First-principles data

[r2SCAN+rVV10] magnesium tetraphosphide (MgP4) (C2/c): net magnetic moment μ = 0.00 μB per atom
[DFT (r2SCAN)] Au1 Pb3 Pt2 Y3 (I-4m2), non-spin-polarized: V/N = 25.5 Å^3/atom
[DFT (r2SCAN)] As2 Cs1 Ru2 (I4/mmm): mass per unit volume = 6.61 g/cm3, decomposition energy ΔEd (compound minus competing phases) = -77 meV atom⁻¹, atomization energy per atom = 4.30 eV/atom, D(EF) = 0.56 per eV per atom
[HSEsol] Cl3 La1 Y1 (C2/m): theoretical band gap = 1.05 eV
[DFT (r2SCAN)] Ca3 In1 P3 (Pnma): theoretical Eg^dir = 1.31 eV
[hybrid DFT (HSE06)] C2 Cs1 Fe1 O6 (R-3): theoretical Eg^dir = 3.59 eV, mass per unit volume = 3.62 g/cm3
[r2SCAN+rVV10] As1 Cs1 Hg1 (P4/nmm): net magnetic moment μ = 0.00 μB per atom
[DFT (r2SCAN)] As1 Cd2 I3 Zn1 (Amm2): ΔEf = -0.55 eV/atom
[r2SCAN+rVV10] Ag2 Ge1 Te4 Zn1 (I-4): K0 = 49 GPa
[DFT (r2SCAN)] Ag1 O2 Y1 (R-3m): mass per unit volume = 5.76 g/cm3, decomposition energy ΔEd (compound minus competing phases) = -6 meV atom⁻¹, atomization energy per atom = 5.64 eV/atom
[DFT (r2SCAN)] LaAlGe (I41md): mass per unit volume = 5.60 g/cm3, decomposition energy ΔEd (compound minus competing phases) = -65 meV atom⁻¹, atomization energy per atom = 4.60 eV/atom, D(EF) = 0.12 per eV per atom
[hybrid DFT (HSE06)] rutile chromium dioxide (P42/mnm): theoretical band gap = 0.00 eV
[DFT (r2SCAN)] Cs1 Hf2 La1 O6 (Pmc21): theoretical band gap = 4.03 eV
[r2SCAN with spin-orbit coupling in second variation] chromium oxybromide (CrOBr) (Pmmn): r2SCAN m_orb at the site with the largest local moment = -0.014 μ_B
[hybrid DFT (HSE06)] H1 S1 Si1 (R3): theoretical Eg^dir = 3.28 eV
[r2SCAN+rVV10] Cs2 F6 Po1 (Fm-3m): net magnetic moment μ = 0.00 μB per atom
[DFT (PBE)] Rh5Sn3 (P63/mcm): mass per unit volume = 10.04 g/cm3, decomposition energy ΔEd (compound minus competing phases) = 110 meV atom⁻¹, atomization energy per atom = 5.03 eV/atom, D(EF) = 0.80 per eV per atom
[DFT (r2SCAN)] B1 C3 Na1 (Cmmm): V/N = 10.3 Å^3/atom
[HSEsol] Al2 Te6 Zn3 (R3): theoretical Eg^dir = 2.52 eV, mass per unit volume = 5.20 g/cm3, decomposition energy ΔEd (compound minus competing phases) = 20 meV atom⁻¹
[DFT (PBE)] Cs2SnBr6 (Fm-3m): ΔEf = -1.26 eV/atom
[DFT (PBE)] silica (SiO2) (P-4m2): ΔEf = -2.76 eV/atom [expt.: SiO2 (phase not stated): formation enthalpy = -910.9 kJ/mol (298.15 K, solid)]
[DFT (r2SCAN)] Cu4 K1 Se1 Te3 (R-3m): mass per unit volume = 5.00 g/cm3, decomposition energy ΔEd (compound minus competing phases) = 30 meV atom⁻¹, atomization energy per atom = 3.19 eV/atom, D(EF) = 0.50 per eV per atom
[a learned potential, on a structure that the potential relaxed and DFT didn't] LiAgPb2F6 (R3): V_MLIP (MLIP-relaxed geometry, not DFT-relaxed) = 14.49 Å^3/atom, formation energy from a machine-learning potential on its own relaxed structure without DFT relaxation = -2.196 eV/atom, MLIP energy above competing phases (MLIP-relaxed structure, no DFT relaxation) = 51 meV atom⁻¹
[DFT (r2SCAN)] NaHfI5 (C2/m): ΔEf = -1.17 eV/atom